Sr2ZrTiO6 [#127] | PBE+D2 (remark: doubtful: it includes the strain energy of another functional's geometry) | ΔHf -3.36 eV/atom
PbHgS2 [#38] | r2SCAN+rVV10 (remark: doubtful: it includes the strain energy of another functional's geometry) | ΔHf -0.32 eV/atom
PtNbSe2Te2 [#156] | DFT (PBEsol) (remark: doubtful: it includes the strain energy of another functional's geometry) | ΔHf -0.33 eV/atom
Co5C8 [#216] | optB88-vdW (remark: doubtful: it includes the strain energy of another functional's geometry) | ΔHf 1.15 eV/atom
In2GaSb3 [Imm2] | DFT (PBEsol) | ΔHf -0.08 eV/atom
Ta4GaTe4Se4 [#216] | MACE-MPA-0 (machine-learned potential) | ΔHf -0.61 eV/atom
Mg3Zn2O5 [#139] | DFT-LDA | ΔHf -2.33 eV/atom
YbSnWO6 [#99] | DFT (PBE) (remark: doubtful: it includes the strain energy of another functional's geometry) | ΔHf -2.14 eV/atom
Fe2SO4 [#14] | PBE+U | ΔHf -1.58 eV/atom
Ni2AuIn3 [Cmmm] | DFT (PBEsol) | ΔHf -0.22 eV/atom
Ti4Hf4CN7 [#38] | DFT (PBE) (remark: doubtful: it includes the strain energy of another functional's geometry) | ΔHf -1.84 eV/atom
Tl4PtNiH4 [#123] | DFT (PBE) (remark: doubtful: it includes the strain energy of another functional's geometry) | ΔHf 0.21 eV/atom